r²SCAN+rVV10 gives Te0.4Sb0.37Ga0.17Se0.06 glass (remark: a learned potential made the glass) a specific heat capacity in the harmonic approximation at 100 K of 0.176 kJ/(kg K), a specific heat capacity in the harmonic approximation at 150 K of 0.198 kJ/(kg K), a specific heat capacity in the harmonic approximation at 200 K of 0.208 kJ/(kg K), a specific heat capacity in the harmonic approximation at 250 K of 0.212 kJ/(kg K), a specific heat capacity in the harmonic approximation at 300 K of 0.215 kJ/(kg K) and a specific heat capacity in the harmonic approximation at 400 K of 0.218 kJ/(kg K).
r²SCAN+rVV10 predicts that CaO-Al2O3-BaO-Y2O3-B2O3-MgO glass (molar ratio 50.4:27.3:9.2:2.2:4.8:6.2) (remark: a learned potential made the glass) has a specific heat capacity in the harmonic approximation at 100 K of 0.265 kJ/(kg K), a specific heat capacity in the harmonic approximation at 150 K of 0.407 kJ/(kg K), a specific heat capacity in the harmonic approximation at 200 K of 0.517 kJ/(kg K), a specific heat capacity in the harmonic approximation at 250 K of 0.601 kJ/(kg K), a specific heat capacity in the harmonic approximation at 300 K of 0.665 kJ/(kg K) and a specific heat capacity in the harmonic approximation at 400 K of 0.751 kJ/(kg K).
r²SCAN+rVV10 predicts that Se0.44Sb0.34As0.22 glass (remark: a learned potential made the glass) has a specific heat capacity in the harmonic approximation at 500 K of 0.266 kJ/(kg K) and a specific heat capacity in the harmonic approximation at 600 K of 0.267 kJ/(kg K).
r²SCAN+rVV10 gives amorphous Nb35Ta24Ti16Te25 oxide (remark: a learned potential made the glass) a specific heat capacity in the harmonic approximation at 500 K of 0.477 kJ/(kg K) and a specific heat capacity in the harmonic approximation at 600 K of 0.494 kJ/(kg K).
r²SCAN+rVV10 gives SiO2-PbO glass (molar ratio 66.7:33.3) (remark: a learned potential made the glass) a specific heat capacity in the harmonic approximation at 500 K of 0.479 kJ/(kg K) and a specific heat capacity in the harmonic approximation at 600 K of 0.504 kJ/(kg K).
r²SCAN+rVV10 gives Se-Ag glass (25 at.% Ag, balance Se) (remark: a learned potential made the glass) a specific heat capacity in the harmonic approximation at 500 K of 0.286 kJ/(kg K) and a specific heat capacity in the harmonic approximation at 600 K of 0.287 kJ/(kg K).
r²SCAN+rVV10 gives Te0.66Ge0.17In0.12Ag0.05 glass (remark: a learned potential made the glass) a specific heat capacity in the harmonic approximation at 500 K of 0.214 kJ/(kg K) and a specific heat capacity in the harmonic approximation at 600 K of 0.214 kJ/(kg K).
r2SCAN gives non-crystalline Ni0.38Co0.3Fe0.2B0.12 (remark: a learned potential made the glass; some cells are partly ordered) a specific heat capacity in the harmonic approximation at 100 K of 0.235 kJ/(kg K), a specific heat capacity in the harmonic approximation at 150 K of 0.324 kJ/(kg K), a specific heat capacity in the harmonic approximation at 200 K of 0.374 kJ/(kg K), a specific heat capacity in the harmonic approximation at 250 K of 0.403 kJ/(kg K), a specific heat capacity in the harmonic approximation at 300 K of 0.422 kJ/(kg K) and a specific heat capacity in the harmonic approximation at 400 K of 0.443 kJ/(kg K).
r²SCAN+rVV10 predicts that Nb0.78La0.08Ta0.08Si0.06O2.39 glass (remark: a learned potential made the glass) has a specific heat capacity in the harmonic approximation at 100 K of 0.192 kJ/(kg K), a specific heat capacity in the harmonic approximation at 150 K of 0.285 kJ/(kg K), a specific heat capacity in the harmonic approximation at 200 K of 0.357 kJ/(kg K), a specific heat capacity in the harmonic approximation at 250 K of 0.411 kJ/(kg K), a specific heat capacity in the harmonic approximation at 300 K of 0.452 kJ/(kg K) and a specific heat capacity in the harmonic approximation at 400 K of 0.506 kJ/(kg K).
r²SCAN+rVV10 gives aluminum hafnium oxynitride glass (Hf/(Al+Hf) = 0.2, N/(N+O) = 0.5) (remark: a learned potential made the glass) a specific heat capacity in the harmonic approximation at 100 K of 0.150 kJ/(kg K), a specific heat capacity in the harmonic approximation at 150 K of 0.256 kJ/(kg K), a specific heat capacity in the harmonic approximation at 200 K of 0.351 kJ/(kg K), a specific heat capacity in the harmonic approximation at 250 K of 0.429 kJ/(kg K), a specific heat capacity in the harmonic approximation at 300 K of 0.491 kJ/(kg K) and a specific heat capacity in the harmonic approximation at 400 K of 0.575 kJ/(kg K).
r²SCAN+rVV10 predicts that amorphous Al34Ba30La28Si8 oxide (remark: a learned potential made the glass) has a specific heat capacity in the harmonic approximation at 100 K of 0.195 kJ/(kg K), a specific heat capacity in the harmonic approximation at 150 K of 0.270 kJ/(kg K), a specific heat capacity in the harmonic approximation at 200 K of 0.325 kJ/(kg K), a specific heat capacity in the harmonic approximation at 250 K of 0.367 kJ/(kg K), a specific heat capacity in the harmonic approximation at 300 K of 0.398 kJ/(kg K) and a specific heat capacity in the harmonic approximation at 400 K of 0.440 kJ/(kg K).
r²SCAN+rVV10 predicts that Sn0.51Ge0.29W0.2O2.2 glass (remark: a learned potential made the glass) has a specific heat capacity in the harmonic approximation at 100 K of 0.163 kJ/(kg K), a specific heat capacity in the harmonic approximation at 150 K of 0.239 kJ/(kg K), a specific heat capacity in the harmonic approximation at 200 K of 0.298 kJ/(kg K), a specific heat capacity in the harmonic approximation at 250 K of 0.343 kJ/(kg K), a specific heat capacity in the harmonic approximation at 300 K of 0.378 kJ/(kg K) and a specific heat capacity in the harmonic approximation at 400 K of 0.425 kJ/(kg K).
r²SCAN+rVV10 gives amorphous Ta80Hf13Si7 oxide (remark: a learned potential made the glass) a specific heat capacity in the harmonic approximation at 500 K of 0.354 kJ/(kg K) and a specific heat capacity in the harmonic approximation at 600 K of 0.368 kJ/(kg K).
r²SCAN+rVV10 gives Hf0.56La0.35Si0.09O1.82 glass (remark: a learned potential made the glass) a specific heat capacity in the harmonic approximation at 100 K of 0.138 kJ/(kg K), a specific heat capacity in the harmonic approximation at 150 K of 0.199 kJ/(kg K), a specific heat capacity in the harmonic approximation at 200 K of 0.244 kJ/(kg K), a specific heat capacity in the harmonic approximation at 250 K of 0.278 kJ/(kg K), a specific heat capacity in the harmonic approximation at 300 K of 0.302 kJ/(kg K) and a specific heat capacity in the harmonic approximation at 400 K of 0.334 kJ/(kg K).
r2SCAN predicts that non-crystalline W0.51Y0.2Pd0.17Al0.12 (remark: a learned potential made the glass; the alloy has partly unmixed) has a specific heat capacity in the harmonic approximation at 500 K of 0.184 kJ/(kg K) and a specific heat capacity in the harmonic approximation at 600 K of 0.185 kJ/(kg K).
r²SCAN+rVV10 predicts that Se0.57As0.34In0.09 glass (remark: a learned potential made the glass) has a specific heat capacity in the harmonic approximation at 100 K of 0.219 kJ/(kg K), a specific heat capacity in the harmonic approximation at 150 K of 0.260 kJ/(kg K), a specific heat capacity in the harmonic approximation at 200 K of 0.279 kJ/(kg K), a specific heat capacity in the harmonic approximation at 250 K of 0.288 kJ/(kg K), a specific heat capacity in the harmonic approximation at 300 K of 0.294 kJ/(kg K) and a specific heat capacity in the harmonic approximation at 400 K of 0.300 kJ/(kg K).
r²SCAN+rVV10 predicts that Si0.86B0.07Zn0.07O1.89 glass (remark: a learned potential made the glass; the cells have voids) has a specific heat capacity in the harmonic approximation at 500 K of 0.940 kJ/(kg K) and a specific heat capacity in the harmonic approximation at 600 K of 1.00 kJ/(kg K).
r²SCAN+rVV10 predicts that Y0.9Hf0.1O1.55 glass (remark: a learned potential made the glass) has a specific heat capacity in the harmonic approximation at 100 K of 0.179 kJ/(kg K), a specific heat capacity in the harmonic approximation at 150 K of 0.272 kJ/(kg K), a specific heat capacity in the harmonic approximation at 200 K of 0.339 kJ/(kg K), a specific heat capacity in the harmonic approximation at 250 K of 0.386 kJ/(kg K), a specific heat capacity in the harmonic approximation at 300 K of 0.418 kJ/(kg K) and a specific heat capacity in the harmonic approximation at 400 K of 0.456 kJ/(kg K).
r²SCAN+rVV10 predicts that Te0.61Se0.15Sb0.14Si0.1 glass (remark: a learned potential made the glass) has a specific heat capacity in the harmonic approximation at 100 K of 0.177 kJ/(kg K), a specific heat capacity in the harmonic approximation at 150 K of 0.198 kJ/(kg K), a specific heat capacity in the harmonic approximation at 200 K of 0.208 kJ/(kg K), a specific heat capacity in the harmonic approximation at 250 K of 0.214 kJ/(kg K), a specific heat capacity in the harmonic approximation at 300 K of 0.218 kJ/(kg K) and a specific heat capacity in the harmonic approximation at 400 K of 0.222 kJ/(kg K).
r²SCAN+rVV10 predicts that S0.5Sb0.35Se0.08Ge0.07 glass (remark: a learned potential made the glass) has a specific heat capacity in the harmonic approximation at 100 K of 0.223 kJ/(kg K), a specific heat capacity in the harmonic approximation at 150 K of 0.275 kJ/(kg K), a specific heat capacity in the harmonic approximation at 200 K of 0.303 kJ/(kg K), a specific heat capacity in the harmonic approximation at 250 K of 0.320 kJ/(kg K), a specific heat capacity in the harmonic approximation at 300 K of 0.330 kJ/(kg K) and a specific heat capacity in the harmonic approximation at 400 K of 0.341 kJ/(kg K).
r²SCAN+rVV10 gives amorphous Si81La19 oxide (remark: a learned potential made the glass) a specific heat capacity in the harmonic approximation at 500 K of 0.737 kJ/(kg K) and a specific heat capacity in the harmonic approximation at 600 K of 0.781 kJ/(kg K).
r²SCAN+rVV10 predicts that carbon-hydrogen glass (91 at.% C and 9 at.% H, 2.639 g/cm3) (remark: a learned potential made the glass) has a specific heat capacity in the harmonic approximation at 100 K of 0.0911 kJ/(kg K), a specific heat capacity in the harmonic approximation at 150 K of 0.222 kJ/(kg K), a specific heat capacity in the harmonic approximation at 200 K of 0.383 kJ/(kg K), a specific heat capacity in the harmonic approximation at 250 K of 0.557 kJ/(kg K), a specific heat capacity in the harmonic approximation at 300 K of 0.729 kJ/(kg K) and a specific heat capacity in the harmonic approximation at 400 K of 1.04 kJ/(kg K).
r²SCAN+rVV10 predicts that a-HfO2–Al2O3 (68.4 mol% HfO2, 31.6 mol% Al2O3) (remark: a learned potential made the glass) has a specific heat capacity in the harmonic approximation at 100 K of 0.132 kJ/(kg K), a specific heat capacity in the harmonic approximation at 150 K of 0.209 kJ/(kg K), a specific heat capacity in the harmonic approximation at 200 K of 0.274 kJ/(kg K), a specific heat capacity in the harmonic approximation at 250 K of 0.325 kJ/(kg K), a specific heat capacity in the harmonic approximation at 300 K of 0.364 kJ/(kg K) and a specific heat capacity in the harmonic approximation at 400 K of 0.416 kJ/(kg K).
r²SCAN+rVV10 predicts that silicon aluminum oxynitride glass (Al/(Si+Al) = 0.47, N/(N+O) = 0.25) (remark: a learned potential made the glass) has a specific heat capacity in the harmonic approximation at 500 K of 0.986 kJ/(kg K) and a specific heat capacity in the harmonic approximation at 600 K of 1.05 kJ/(kg K).
r²SCAN+rVV10 predicts that Sn0.71W0.16Mg0.13O2.03 glass (remark: a learned potential made the glass) has a specific heat capacity in the harmonic approximation at 500 K of 0.448 kJ/(kg K) and a specific heat capacity in the harmonic approximation at 600 K of 0.464 kJ/(kg K).
r²SCAN+rVV10 gives Si0.67Al0.33O1.83 glass (remark: a learned potential made the glass) a specific heat capacity in the harmonic approximation at 500 K of 0.983 kJ/(kg K) and a specific heat capacity in the harmonic approximation at 600 K of 1.05 kJ/(kg K).
r²SCAN+rVV10 gives silicon boron oxynitride glass (B/(Si+B) = 0.24, N/(N+O) = 0.4) (remark: a learned potential made the glass) a specific heat capacity in the harmonic approximation at 500 K of 1.01 kJ/(kg K) and a specific heat capacity in the harmonic approximation at 600 K of 1.09 kJ/(kg K).
r2SCAN predicts that non-crystalline Fe0.85B0.15 (remark: a learned potential made the glass) has a specific heat capacity in the harmonic approximation at 100 K of 0.236 kJ/(kg K), a specific heat capacity in the harmonic approximation at 150 K of 0.333 kJ/(kg K), a specific heat capacity in the harmonic approximation at 200 K of 0.390 kJ/(kg K), a specific heat capacity in the harmonic approximation at 250 K of 0.424 kJ/(kg K), a specific heat capacity in the harmonic approximation at 300 K of 0.446 kJ/(kg K) and a specific heat capacity in the harmonic approximation at 400 K of 0.471 kJ/(kg K).
r²SCAN+rVV10 gives Hf0.8Y0.11Ti0.09O1.94 glass (remark: a learned potential made the glass) a specific heat capacity in the harmonic approximation at 100 K of 0.124 kJ/(kg K), a specific heat capacity in the harmonic approximation at 150 K of 0.185 kJ/(kg K), a specific heat capacity in the harmonic approximation at 200 K of 0.234 kJ/(kg K), a specific heat capacity in the harmonic approximation at 250 K of 0.270 kJ/(kg K), a specific heat capacity in the harmonic approximation at 300 K of 0.297 kJ/(kg K) and a specific heat capacity in the harmonic approximation at 400 K of 0.330 kJ/(kg K).
r²SCAN+rVV10 predicts that Te0.89Si0.11 glass (remark: a learned potential made the glass) has a specific heat capacity in the harmonic approximation at 500 K of 0.211 kJ/(kg K) and a specific heat capacity in the harmonic approximation at 600 K of 0.212 kJ/(kg K).
r²SCAN+rVV10 gives an amorphous solid of 10.0% Ga, 25.0% Ge, 65.0% Se by atoms (remark: a learned potential made the glass) a specific heat capacity in the harmonic approximation at 500 K of 0.319 kJ/(kg K) and a specific heat capacity in the harmonic approximation at 600 K of 0.321 kJ/(kg K).
r²SCAN+rVV10 predicts that amorphous Ti56Zr35Al9 oxide (remark: a learned potential made the glass) has a specific heat capacity in the harmonic approximation at 100 K of 0.207 kJ/(kg K), a specific heat capacity in the harmonic approximation at 150 K of 0.337 kJ/(kg K), a specific heat capacity in the harmonic approximation at 200 K of 0.442 kJ/(kg K), a specific heat capacity in the harmonic approximation at 250 K of 0.522 kJ/(kg K), a specific heat capacity in the harmonic approximation at 300 K of 0.581 kJ/(kg K) and a specific heat capacity in the harmonic approximation at 400 K of 0.657 kJ/(kg K).